Computed values

NaCNS (Pnma, orthorhombic) was studied in HSE06, where its formation energy per atom equals -0.38 eV per atom. In experiments on it, the formation enthalpy is -170.5 kJ/mol (298 K).